Computed values

2H-BaNiO3 in P63/mmc, W substituting for Ni, 1 in 6 by PBEsol+DMFT -> largest lasting moment of a d shell in the paramagnet 0.906 μB, largest instantaneous moment of a d shell 1.327 μB
Co$_2$La in Fd$\bar{3}$m, point defect Rh$_{\mathrm{Co}}$, x_Rh = 6.25% by PBEsol+DMFT -> largest lasting moment of a d shell in the paramagnet 0.401 μB, largest instantaneous moment of a d shell 1.502 μB
Nb2FeGa3 in P63/mmc by PBEsol+DMFT -> largest lasting moment of a d shell in the paramagnet 0.888 μB, largest instantaneous moment of a d shell 1.935 μB, mass enhancement of the quasiparticles 1.706
Al$_3$Co$_3$TiW in P$\bar{4}$m2, neutral point defect W$_{\mathrm{Co}}$ (next to 4 Al, 4 Co and 4 W), periodic cell with 32 atoms by PBEsol+DMFT -> largest lasting moment of a d shell in the paramagnet 0.698 μB, largest instantaneous moment of a d shell 1.657 μB
BNi$_2$ in I4/mcm by PBEsol+DMFT -> largest lasting moment of a d shell in the paramagnet 0.073 μB, largest instantaneous moment of a d shell 1.040 μB
NiTe in I4/m, (1 0 0) surface, 9.0 Å thick layer by PBEsol+DMFT -> largest lasting moment of a d shell in the paramagnet 0.145 μB, largest instantaneous moment of a d shell 0.991 μB, mass enhancement of the quasiparticles 1.358
NiCu in R-3m, Co substituting for Ni (next to 3 Cu and 9 Ni), 25% Co by PBEsol+DMFT -> largest lasting moment of a d shell in the paramagnet 1.047 μB, largest instantaneous moment of a d shell 1.686 μB
Ga$_3$V$_2$ in P$\bar{1}$ by PBEsol+DMFT -> largest lasting moment of a d shell in the paramagnet 0.203 μB, largest instantaneous moment of a d shell 1.900 μB, mass enhancement of the quasiparticles 1.275
Co$_2$Ir$_{12}$Ru in I4/m by PBEsol+DMFT -> largest lasting moment of a d shell in the paramagnet 0.539 μB, largest instantaneous moment of a d shell 1.581 μB, mass enhancement of the quasiparticles 1.254
Hf2CoSn in P21/m by PBEsol+DMFT -> largest lasting moment of a d shell in the paramagnet 0.129 μB, largest instantaneous moment of a d shell 1.439 μB, mass enhancement of the quasiparticles 1.085
Nb3Ru5Co2Ag2 in Pm by PBEsol+DMFT -> largest lasting moment of a d shell in the paramagnet 0.441 μB, largest instantaneous moment of a d shell 1.732 μB
AuCMn$_2$ in R$\bar{3}$m, point defect Li$_{\mathrm{Au}}$, x_Li = 25% by PBEsol+DMFT -> largest lasting moment of a d shell in the paramagnet 2.509 μB, largest instantaneous moment of a d shell 2.957 μB
AlGaMn$_6$ in P4/mmm by PBEsol+DMFT -> largest lasting moment of a d shell in the paramagnet 1.579 μB, largest instantaneous moment of a d shell 2.455 μB, mass enhancement of the quasiparticles 3.410
HfCoPtIn in R3m, Ge substituting for In, 1 in 8 by PBEsol+DMFT -> largest lasting moment of a d shell in the paramagnet 1.257 μB, largest instantaneous moment of a d shell 1.668 μB
L10 CoPt in P4/mmm, point defect In$_{\mathrm{Pt}}$, x_In = 25% by PBEsol+DMFT -> largest lasting moment of a d shell in the paramagnet 1.516 μB, largest instantaneous moment of a d shell 1.847 μB
K2CoF2Br2 in C2/m by PBEsol+DMFT -> largest lasting moment of a d shell in the paramagnet 2.940 μB, largest instantaneous moment of a d shell 2.955 μB